Computed values

compound & case & method & remark & shift of the onset of the O K-edge absorption (relative to the same atom without the defect) [eV] & shift of the centroid of the O K-edge absorption (relative to the same atom without the defect) [eV] \\
\hline
amorphous InGaZnO4 (cooled at 270 K/ps) & O atom (neighbours Zn at 1.93 Å (which has 3 O), Zn at 2.02 Å (4 O), In at 2.10 Å (5 O), In at 2.25 Å (6 O); 2.25 Å from the defect) at an O vacancy (charge +2; the missing O was bonded to 1 In and 3 Zn; nearest metals Zn at 1.9 Å, Zn at 2.1 Å, In at 2.6 Å, Zn at 2.9 Å and Ga at 3.3 Å) & r2SCAN with a full core hole & such values missed their lab check; a learned potential made the glass; includes a lasting rearrangement of the glass & 0.40 & 0.36 \\
amorphous In-Zn-O with In:Zn = 2:1 & O atom (of a hydroxyl; neighbours In at 2.18 Å (which has 5 O), In at 2.30 Å (6 O), In at 2.63 Å (6 O); H at 0.978 Å; 0.98 Å from the defect) at interstitial H (charge +1; as a hydroxyl; nearest metals Zn at 2.7 Å, In at 2.7 Å, In at 2.9 Å, Zn at 3.0 Å and In at 3.2 Å) & LAK with a full core hole on r2SCAN geometries & such values missed their lab check; a learned potential made the glass & 2.06 & 0.86 \\